dissociation of Mo(PH3)⁺ into Mo⁺ and PH3 in the gas phase
functional: ωB97M-V//ωB97X-D3(BJ)
remark: not checked against measurements
dissociation energy at 0 K: 1.55 eV